SrMg2TeO6 in R-3 was studied in HSE06 (remark: doubtful), where its directional harmonic mean hole mass ⟨1/mh*⟩⁻¹ equals 2.493 m_0. NaLi2P in Fm-3m, No. 225 was studied in PBEsol, where its directional harmonic mean hole mass ⟨1/mh*⟩⁻¹ equals 0.358 m_0, its Hill-averaged shear modulus GH equals 29.49 GPa, its aggregate Young's modulus Y (VRH) equals 71.16 GPa, its Hill-averaged Poisson ratio equals 0.206 and its isotropic aggregate VP equals 6.502 km/s. HfTi3N4Br4 in Pm, No. 6 was studied in MGGAC, where its directional harmonic mean hole mass ⟨1/mh*⟩⁻¹ equals 1.103 m_0. YLuCu2Te4 in P2/m was studied in r2SCAN, where its directional harmonic mean hole mass ⟨1/mh*⟩⁻¹ equals 0.336 m_0.